With PBEsol, we obtain for orthorhombic TaCoSi (Pnma) (crystal structure from r2SCAN, cell edges b, a, c in order of increasing length) a ballistic conductance per area (across the (111) plane) of 0.146 ×10¹⁵ S/m².

With HSE06 ΔSCF on r2SCAN+rVV10 geometries, we obtain for an O atom (in C5H13O2Si; bonded to C and Si; accepting an H bond from O; one of 2 alike) of the adsorbed product of the step O-H* + Si(nPr)(OMe)3 → O-Si(nPr)(OMe)2* + MeOH on a-SiO2 (4.1 OH/nm²) (coverage 0.69 × 10¹⁴ cm⁻²) (remark: not checked against measurements; one small patch, and a learned potential made the glass; the surface is metastable, as it has a lower form; the product may have lower forms) a core-level O 1s binding-energy shift (relative to O bonded to C and Si in gaseous Si(nPr)(OMe)3) of 0.73 eV.